a Ge vacancy near the interface of SiO2 on Si0.75Ge0.25(001) strained to Si, 2.1 Å into the Si0.75Ge0.25 from interface 1, at a site bonded to 1 Ge + 3 Si / r2SCAN meta-GGA (remark: one site in one model; the defect moves or rebonds away from this site; includes a wider rearrangement of the stack; the same calculation in HSE06 missed its lab check) / ε(0/-2) − E<sub>VBM</sub>, Si<sub>0.75</sub>Ge<sub>0.25</sub> 0.52 eV
O vacancy with added 2 H near the interface of HfO2/SiO2 on Si0.75Ge0.25(001) strained to Si, in a-SiO<sub>2</sub>, 0.1 Å from Si<sub>0.75</sub>Ge<sub>0.25</sub>/SiO<sub>2</sub> interface 1 at the top Si<sub>0.75</sub>Ge<sub>0.25</sub>(001) surface / HSE06 hybrid DFT (remark: one site in one model; one charge is only metastable; the passivant doesn't stay bonded at the defect; this method missed its lab check) / ε(+1/0) − E<sub>VBM</sub>, Si<sub>0.75</sub>Ge<sub>0.25</sub> -2.36 eV